compound  space group  system  method  remark  result
MgZn₂WO₆  R3  neutral missing zinc atom (3-fold site), 40 atoms per supercell  r2SCAN0  -  calculated widest gap near the Fermi level 3.110 eV; calculated gap between filled and empty levels 1.439 eV; net spin moment of the cell 2 μB; largest spin moment on one atom 0.490 μB
Ag₂MnF₆  C2/m  oxygen substitutional on fluorine (site 2 of 2), with 16.7% oxygen  HSE  doubtful  calculated widest gap near the Fermi level 0.993 eV